PBEsol on rescaled r2SCAN geometries run on dimolybdenum carbide (Pbcn, no. 60), N trapped at a vacancy of Mo, N coordination: 5 Mo, host C off-site (remark: not checked against measurements; the lowest interstitial has a host atom off its site, which may take a high barrier to reach; in the undisturbed crystal it would dissolve less, bind to vacancies more strongly and perhaps move faster) finished: binding energy of interstitial nitrogen to the vacancy excluding ZPE (positive for attraction) = 1.01 eV, vacancy trap binding energy for the nitrogen interstitial (attraction positive, r2SCAN ZPVE included) = 1.01 eV
r2SCAN+rVV10 on rescaled r2SCAN geometries run on ditungsten carbide (P3̄1m, no. 162), N trapped at a vacancy of W, N adjacent to 5 W and 2 C (remark: not checked against measurements; the lowest interstitial has a host atom off its site, which may take a high barrier to reach; in the undisturbed crystal it would dissolve less, bind to vacancies more strongly and perhaps move faster) finished: binding energy of interstitial nitrogen to the vacancy excluding ZPE (positive for attraction) = 0.96 eV, vacancy trap binding energy for the nitrogen interstitial (attraction positive, r2SCAN ZPVE included) = 0.96 eV
PBEsol on rescaled r2SCAN geometries run on HfB2 (P6/mmm), N trapped at a vacancy of B, N next to 2 B (remark: not checked against measurements) finished: binding energy of interstitial nitrogen to the vacancy excluding ZPE (positive for attraction) = 3.14 eV, vacancy trap binding energy for the nitrogen interstitial (attraction positive, r2SCAN ZPVE included) = 3.18 eV